Sb2TeS2 [R3m, No. 160] was studied in optB86b-vdW, where its heat of formation equals -0.2 eV/atom. Within DFT-r2SCAN, MgNi2P [Pnma, No. 62] is found to have a heat of formation of -0.6 eV/atom. Hf2Mn3Ni [R-3m, No. 166] was studied in DFT-r2SCAN, where its heat of formation equals -0.3 eV/atom. BaSr4O5 [C2/m, No. 12] was studied in r²SCAN+U, where its heat of formation equals -3.0 eV/atom. Within DFT-r2SCAN, LaZrPt [P4/nmm, No. 129] is found to have a heat of formation of -0.9 eV/atom. Within DFT-r2SCAN, ZrPt4Ga6 [P-6m2] is found to have a heat of formation of -0.7 eV/atom. Within r²SCAN+rVV10, stannite Cu2HgSnS4 is found to have a heat of formation of -0.4 eV/atom. Within r²SCAN+D4, ZrTa2Se6 [P-31m] is found to have a heat of formation of -1.1 eV/atom. HgTeI [C2/m, No. 12] was studied in r²SCAN+rVV10, where its heat of formation equals -0.2 eV/atom. Hg2ZnTe3 [Cc, No. 9] was studied in r²SCAN+rVV10, where its heat of formation equals -0.3 eV/atom. ZrSnI6 [P-31c, No. 163] was studied in r²SCAN+rVV10, where its heat of formation equals -0.9 eV/atom. MnInO3 [P63/mmc, No. 194] was studied in DFT-r2SCAN, where its heat of formation equals -2.0 eV/atom.